DFT results

## Pt9Zn2Sn in P4/mmm, Ag substituting for Pt (site 2 of 4), 1 in 18
DFT (r2SCAN) results
unit-cell parameter a: 3.952 angstrom
c: 11.81 angstrom
average nearest-neighbor distance at the 12-coordinate dopant site: 2.785 angstrom
volumetric strain based on volume per atom: 0.538 %

## Co3Ta in I4/mmm
hybrid DFT (HSE06) results
electronic density of states near the Fermi level (within about 0.4 eV): 0.352 states/eV per atom
spin polarization around the Fermi energy: -31.79 %
largest local spin magnetic moment μ_spin: 1.733 μB

## chalcopyrite zinc tin antimonide, Mg substituting for Zn, 1/10 substitution
DFT-PBEsol results
calculated occupied-unoccupied gap: 0.000 eV

## HgMg2S8Zn5 in P3m1, neutral vacant S site (site 2 of 8), pure-element reservoirs, 64-atom supercell
vdW-DF results
remark: doubtful: it includes the strain energy of another functional's geometry
E_f: 2.08 eV